| Crystal | Symmetry | Method | Remark | Result |
|---|---|---|---|---|
| ZrCoNiSn | #216 | r2SCAN | - | states at the Fermi level 0.41 per eV per atom |
| FeRuIr$_4$ | #47 | r2SCAN | metallic, and in good metals electrons carry most of the heat | bulk over shear modulus 1.80; longitudinal sound speed 5.50 km/s; transverse sound speed 3.11 km/s; mean sound speed 3.45 km/s; Debye temperature 429 K; minimum lattice thermal conductivity 1.1 W/(m K) |
| Zr$_7$S$_{12}$ | #2 | HSE06 | - | theoretical band gap 0.00 eV |
| TaWCo$_6$ | #187 | r2SCAN | metallic, and in good metals electrons carry most of the heat | bulk over shear modulus 1.97; longitudinal sound speed 5.51 km/s; transverse sound speed 3.03 km/s; mean sound speed 3.38 km/s; Debye temperature 443 K; minimum lattice thermal conductivity 1.2 W/(m K) |
| Cs$_2$HfTe$_3$O$_{12}$ | #166 | r2SCAN | - | distance to the next valence band 0.00 eV |
| BaLaI$_5$ | #11 | r²SCAN+rVV10 | - | electrons per atom (filled shells, Ba 5p) 6.0; band centre from the valence band top (filled shells, Ba 5p) -12.19 eV; electrons per atom (filled shells, La 5d) 1.8; electrons per atom (filled shells, La 4f) 0.2; band centre from the valence band top (filled shells, La 4f) -1.29 eV; electrons per atom (filled shells, I 5p) 5.5 |
| Ga(SO4)(OH) | C2/c | r2SCAN | - | formation energy -1.59 eV/atom |
| V$_2$O$_3$F$_3$ | #1 | r²SCAN+U | - | largest spin moment within a sphere 0.67 μB |
| Rb$_6$ZrF$_{12}$ | #148 | r2SCAN | - | magnetic moment 0.11 μB/atom |
| Gd$_3$Fe$_4$CmO$_{12}$ | #6 | HSE06 | - | theoretical band gap 3.64 eV |
| Nd4Al2O9 | P21/c | r2SCAN | - | elastic constant (C44) 66.5 GPa; elastic constant (C55) 60.1 GPa; elastic constant (C66) 68.6 GPa; elastic constant (C15) 3.2 GPa; elastic constant (C25) -3.0 GPa; elastic constant (C35) 2.3 GPa |
| MgHf$_2$Nb | #123 | r2SCAN | - | nearest neighbours (Hf–Nb) 2.91 Å; nearest neighbours (Mg–Hf) 3.12 Å |
| RhTaO$_4$ | #109 | r2SCAN | - | electrons per atom (filled shells, Rh 4d) 7.2; band centre from the valence band top (filled shells, Rh 4d) -2.75 eV; electrons per atom (filled shells, Ta 5d) 2.3; band centre from the valence band top (filled shells, Ta 5d) -5.62 eV; electrons per atom (filled shells, O 2p) 4.9; band centre from the valence band top (filled shells, O 2p) -4.65 eV |
| SrZn2GaSi | Imm2 | r2SCAN | - | elastic constant (C11) 113 GPa; elastic constant (C12) 38.3 GPa; elastic constant (C13) 37.6 GPa; elastic constant (C22) 109 GPa; elastic constant (C23) 33.8 GPa; elastic constant (C33) 135 GPa |
| BaPd$_2$Au$_{10}$ | #69 | r2SCAN | - | mean Bader basin volume (Ba) 23.0 Å³; mean Bader basin volume (Pd) 16.0 Å³; mean Bader basin volume (Au) 19.5 Å³ |
| Ba$_3$Ga$_2$Sn$_4$ | #12 | r2SCAN | - | interband ε2 (0.5 eV) 15; interband ε2 (0.75 eV) 18; interband ε2 (1 eV) 24; interband ε2 (1.25 eV) 23; interband ε2 (1.5 eV) 21; interband ε2 (2 eV) 22 |
| CaGe$_2$ | #164 | r2SCAN | - | nearest neighbours (Ge–Ge) 2.52 Å; nearest neighbours (Ca–Ge) 3.02 Å |
| Zr$_2$GeSiSe$_2$ | #115 | r2SCAN | - | reflectance (450 nm) 43 %; reflectance (550 nm) 43 %; reflectance (633 nm) 41 %; reflectance (650 nm) 41 % |
| Ta$_5$VMo$_4$ | #123 | r2SCAN | metallic, and in good metals electrons carry most of the heat | bulk over shear modulus 2.95; longitudinal sound speed 4.76 km/s; transverse sound speed 2.30 km/s; mean sound speed 2.59 km/s; Debye temperature 302 K; minimum lattice thermal conductivity 0.80 W/(m K) |
| Hf$_4$ZnAl | #12 | r2SCAN | - | states at the Fermi level 0.56 per eV per atom |
| Y$_4$PdPt$_5$ | #12 | r2SCAN | - | reflectance (450 nm) 50 %; reflectance (550 nm) 51 %; reflectance (633 nm) 49 %; reflectance (650 nm) 49 % |
| Y$_6$AuSb$_2$ | #189 | r²SCAN+rVV10 | - | electrons per atom (filled shells, Y 4d) 2.1; band centre from the Fermi level (filled shells, Y 4d) -1.90 eV; electrons per atom (filled shells, Au 5d) 9.4; band centre from the Fermi level (filled shells, Au 5d) -5.25 eV; electrons per atom (filled shells, Sb 5s) 1.5; band centre from the Fermi level (filled shells, Sb 5s) -9.98 eV |
| V$_2$FePtN | #123 | r2SCAN | - | shear modulus 127 GPa; Young's modulus 318 GPa; Poisson ratio 0.25; density 10.2 g/cm³; hydrostatic bulk modulus 208 GPa; universal anisotropy index 0.09 |
| Sr$_3$Pt$_3$Cu | #12 | r2SCAN | - | states at Fermi level with spin-orbit coupling 0.28 per eV per atom |